Calculated properties

crystal; theory; remark; energy change on moving the defect from bulk Al3Sc to the boundary (negative if energetically favourable) [eV]
diffusion of the interstitial B along the Σ5 (210)[001] symmetric tilt grain boundary in L12 Al3Sc; DFT-PBEsol; not checked against measurements; -0.96